Calculated properties

compound & system & theory & remark & relative energy (polar phase set to zero) [meV per 4-atom cell] \\
\hline
single-layer SnSe with the SnS-type structure & at -2% biaxial strain, in a form with no polar shift, on the polar form's lattice & LDA & not checked against measurements; it has no polar well & 0.00 \\
single-layer GeS with the SnS-type structure & at +1% biaxial strain, in a form with the cell's two metals shifted opposite ways, on the polar form's lattice & LDA & not checked against measurements & 95.43 \\
single-layer GeSe with the SnS-type structure & at +1% biaxial strain, in a form with the polar displacement turned along the zigzag axis, on the polar form's lattice & LDA & not checked against measurements & 25.80 \\